Computed values

According to r2SCAN on r2SCAN+rVV10 geometries, the reaction Si-CH3 + HCl → Si-Cl + CH4 of one molecule with one Si-CH3 bond in organosilicate glass (SiCOH) with one methyl group to each Si (modelled as Si22C22O33H66) (at one 1.84 Å bond picked as typical, with the attacked Si bonded to 3 O and 1 C, and the leaving C to 3 H and 1 Si at angles of 111°, 111° and 111° to the bond) (remark: not checked against measurements; the glass is a bond-switching model) has an energy of the molecule beside the bond before it reacts (relative to the free gas and the empty glass) of -0.28 eV.

According to rev-vdW-DF2 on r2SCAN+rVV10 geometries, the reaction Si-C + H2 → Si-H + H-C of one molecule with one Si-C bond in a-SiC:H with 42 at.% H (modeled as Si40C44H60) (at one 2.1 Å bond picked for a low product, with the attacked Si bonded to 4 C, and the leaving C to 4 Si at angles of 98°, 109° and 128° to the bond) (remark: not checked against measurements; the glass is a bond-switching model) has an energy of the molecule beside the bond before it reacts (relative to the free gas and the empty glass) of 0.94 eV.